DFT results

At the DFT-r2SCAN level, neutral Mo on the Cu site (Mo_Cu) (next to 9 Al and 3 Mo) in NbMoCu2Al8 (P312, #149) (36-atom cell, from the pure elements) shows a defect formation energy of -1.27 eV. According to DFT-HSE06, the (010) surface plane of phosphorus pentabromide (PBr5) (Pbcm, #57) (8.8 Å film) has an electron affinity χ of 4.02 eV. According to DFT-r2SCAN, the (11-20) surface of BeZnTe2 (P3m1) (8.2 Å film) has an electron affinity χ of 3.09 eV. At the DFT-HSE06 level, ordered CdS0.6Se0.4 (Immm, #71) shows a calculated energy gap of 0.64 eV. At the DFT-PBEsol level, Ta4NbW3Ir2 (Amm2, #38) (remark: doubtful: it relaxed to a cell whose proportions differ from the given one's by over 8%) shows an average volume per atom of 16.3 Å³/atom. According to PBEsol+DMFT, a vanadium atom occupying a Sr lattice site in strontium dialuminate (SrAl4O7) (C2/c, #15) (1 in 4) has a largest lasting magnetic moment of any d shell in the paramagnetic regime of 2.959 Bohr magnetons and a largest instantaneous d-shell magnetic moment of 2.998 Bohr magnetons. According to DFT-r2SCAN, Zr6C2N3O (C2/m) has a density ρ of 7.005 g cm⁻³, a mean nearest-neighbour distance of 2.265 Å, a lattice parameter a of 5.663 Å, a b-axis lattice constant of 9.831 Å, a c-axis length of 5.682 Å and a lattice parameter β (conventional cell) of 109.4 °. At the DFT-HSE06 level, Fe4Rh5Cu (P4/mmm, #123) shows a net spin moment of 1.89 μB per atom. According to DFT-HSE06, the (100) surface of Au2Zn3 (Fdd2) (9.2 Å film) has a WF of 4.67 eV. At the DFT-HSE06 level, Cd6ZnS7 (I-4m2, #119) shows a lattice parameter a of 4.106 Å and a c-axis length of 40.92 Å. According to DFT-r2SCAN, neutral Cu on the Ge site (Cu_Ge) in Rh2CuGe (Fm-3m, #225) (32-atom cell) has an average outward displacement of the defect's nearest neighbors of 0.053 Å and a greatest distance moved by any host atom of 0.072 Å. According to r2SCAN+rVV10, the (001) surface of Ta3WMo8 (Immm) (14.3 Å film) (remark: doubtful: it includes the strain energy of another functional's geometry) has an E_surf of 3.98 J m⁻². At the DFT-HSE06 level, a Fe atom occupying an Au lattice site (Fe_Au) in AuAl (Pnma, #62) (6.25% Fe) (remark: doubtful) shows a total spin magnetic moment of the cell of 1.732 Bohr magnetons. According to BEEF-vdW, the (001) surface plane of Ta5Ru6Ni (Immm, #71) (19.1 Å film) (remark: doubtful: it includes the strain energy of another functional's geometry) has an E_surf of 2.60 J m⁻². At the PET-MAD-S 1.6 (machine-learned potential) level, TiNb2Si2 (P4/mbm, #127) shows a Hill shear modulus of 111.6 GPa, a Young's modulus (Voigt–Reuss–Hill average) of 271.5 GPa, a C11 of 305.9 GPa, a C12 of 86.45 GPa, a C13 of 90.20 GPa and a C33 of 288.5 GPa. At the DFT-r2SCAN level, Br substituting for Te (site 2 of 2) in PdTe2 (Pnma) (1 in 16) shows a lattice parameter a of 14.14 Å, a b-axis lattice constant of 4.065 Å, a c-axis length of 5.313 Å, an avg. dopant–NN distance (3 neighbors) of 2.760 Å and a relative change in volume per atom of 0.275 %.